Ag1 Au3 In1 [P3m1, no. 156], (11-20) slab, slab thickness = 6.9 Å
functional: r2SCAN meta-GGA
remark: doubtful: it includes the strain energy of another functional's geometry
surface energy per unit area: 0.81 J/m2